formula	case	method	remark	result
InGaZnO₄ (amorphous, low density, 5.53 g/cm³)	Zn atom (bonded to 5 O at 1.93 to 2.45 Å), defect-free, quenched sample 5	r²SCAN with semicore states	such values missed their lab check; a learned potential made the glass	⁶⁷Zn C_Q -33.3 MHz
amorphous In-Ga-Zn oxide (In:Ga:Zn = 1:1:2)	Zn atom (bonded to 4 O; 2.10 Å from the defect) at an O vacancy (charge +2; the missing O was bonded to 1 Ga and 2 Zn; nearest metals Zn at 1.9 Å, Zn at 2.1 Å, Ga at 2.6 Å, Ga at 3.1 Å and Zn at 3.2 Å)	r2SCAN	such values missed their lab check; a learned potential made the glass	⁶⁷Zn C_Q -21.4 MHz; quadrupolar asymmetry parameter ηQ 0.42
amorphous Ga-Zn oxide (Ga:Zn = 1:5)	Zn atom (bonded to 4 O; to 3 O without the defect; 3.63 Å from the defect) at an O vacancy holding one H (charge -1; as H on metal; the missing O was bonded to 4 Zn; nearest metals Zn at 1.8 Å, Zn at 1.8 Å, Zn at 2.2 Å, Zn at 2.7 Å and Zn at 3.3 Å)	LAK on r²SCAN geometries	such values missed their lab check; a learned potential made the glass; metals trap two of the electrons, and in HSE06 such forms are almost never as stable as charge +1	⁶⁷Zn C_Q 22.2 MHz
a-In–Ga–Zn–O with cation ratio In:Ga:Zn = 4:2:3	Zn atom (bonded to 5 O; 3.73 Å from the defect) at interstitial H (charge +1; as a hydroxyl; nearest metals Zn at 2.3 Å, In at 2.6 Å, In at 2.6 Å, Zn at 2.6 Å and In at 3.0 Å)	LAK on r²SCAN geometries	such values missed their lab check; a learned potential made the glass; the structure isn't a minimum in HSE06; includes a lasting rearrangement of the glass	⁶⁷Zn C_Q -14.3 MHz
a-In–Ga–Zn–O with cation ratio In:Ga:Zn = 3:1:1	Zn atom (bonded to 5 O at 1.97 to 2.15 Å), defect-free, quenched sample 2	r2SCAN	such values missed their lab check; a learned potential made the glass; the sign means little, as η is near 1	⁶⁷Zn C_Q 21.7 MHz; quadrupolar asymmetry parameter ηQ 0.93
a-GaZnO (Ga:Zn = 5:1)	Zn atom (bonded to 4 O; to 5 O without the defect; 2.43 Å from the defect) at interstitial H (charge +1; as a hydroxyl; nearest metals Ga at 2.3 Å, Ga at 2.4 Å, Zn at 2.4 Å, Ga at 2.7 Å and Ga at 2.8 Å)	r2SCAN	such values missed their lab check; a learned potential made the glass	⁶⁷Zn C_Q -20.8 MHz; quadrupolar asymmetry parameter ηQ 0.36
amorphous In-Zn oxide (In:Zn = 1:5)	Zn atom (bonded to 4 O at 1.95 to 2.07 Å), defect-free, quenched sample 1	r²SCAN with semicore states	such values missed their lab check; a learned potential made the glass	⁶⁷Zn C_Q 26.3 MHz
a-In–Ga–Zn–O with cation ratio In:Ga:Zn = 5:1:3	Zn atom (bonded to 4 O; 3.40 Å from the defect) at an O vacancy (charge +2; the missing O was bonded to 1 Ga and 2 Zn; nearest metals Zn at 2.4 Å, Ga at 2.5 Å, Zn at 2.7 Å, Zn at 3.0 Å and Zn at 3.4 Å)	LAK on r²SCAN geometries	such values missed their lab check; a learned potential made the glass; includes a lasting rearrangement of the glass	⁶⁷Zn C_Q -16.7 MHz
a-In–Ga–Zn–O with cation ratio In:Ga:Zn = 1:1:4	Zn atom (bonded to 3 O; 3.81 Å from the defect) at an O vacancy (charge 0; the missing O was bonded to 1 In, 1 Ga and 1 Zn; nearest metals Ga at 1.4 Å, In at 1.8 Å, Zn at 2.5 Å, In at 3.5 Å and In at 3.5 Å)	LAK on r²SCAN geometries	such values missed their lab check; a learned potential made the glass	⁶⁷Zn C_Q 54.8 MHz
a-GaZnO (Ga:Zn = 1:2)	Zn atom (bonded to 4 O at 1.94 to 2.00 Å), defect-free, quenched sample 2	HSE06 on r²SCAN geometries	such values missed their lab check; a learned potential made the glass	⁶⁷Zn C_Q 13.3 MHz
a-In–Ga–Zn–O with cation ratio In:Ga:Zn = 1:4:1	Zn atom (bonded to 4 O; 2.73 Å from the defect) at an O vacancy holding one H (charge +1; as H on metal; the missing O was bonded to 3 Ga; nearest metals Ga at 1.8 Å, Ga at 2.3 Å, Ga at 2.8 Å, Ga at 3.0 Å and Ga at 3.1 Å)	HSE06 on r²SCAN geometries	such values missed their lab check; a learned potential made the glass	⁶⁷Zn C_Q 17.5 MHz
amorphous In-Ga-Zn oxide (In:Ga:Zn = 1:3:6)	Zn atom (bonded to 4 O at 1.92 to 2.00 Å), defect-free, quenched sample 4	r²SCAN with semicore states	such values missed their lab check; a learned potential made the glass	⁶⁷Zn C_Q 13.6 MHz
a-In–Ga–Zn–O with cation ratio In:Ga:Zn = 2:1:2	Zn atom (bonded to 5 O at 1.96 to 2.29 Å), defect-free, quenched sample 1	HSE06 on r²SCAN geometries	such values missed their lab check; a learned potential made the glass	⁶⁷Zn C_Q -26.3 MHz
a-In–Ga–Zn–O with cation ratio In:Ga:Zn = 5:1:6	Zn atom (bonded to 4 O at 1.92 to 2.00 Å), defect-free, quenched sample 2	r²SCAN with semicore states	such values missed their lab check; a learned potential made the glass	⁶⁷Zn C_Q 10.9 MHz
a-In–Ga–Zn–O with cation ratio In:Ga:Zn = 2:1:1	Zn atom (bonded to 4 O; 2.84 Å from the defect) at interstitial H (charge -1; as a hydroxyl; nearest metals In at 2.5 Å, In at 2.7 Å, Zn at 2.8 Å, Zn at 2.8 Å and In at 2.9 Å)	LAK on r²SCAN geometries	such values missed their lab check; a learned potential made the glass; the structure isn't a minimum in HSE06; metals trap two of the electrons, and in HSE06 such forms are almost never as stable as charge +1; includes a lasting rearrangement of the glass	⁶⁷Zn C_Q 32.1 MHz
a-In–Ga–Zn–O with cation ratio In:Ga:Zn = 2:2:1	Zn atom (bonded to 4 O at 1.91 to 2.13 Å), defect-free, quenched sample 5	r2SCAN	such values missed their lab check; a learned potential made the glass	⁶⁷Zn C_Q -20.4 MHz; quadrupolar asymmetry parameter ηQ 0.85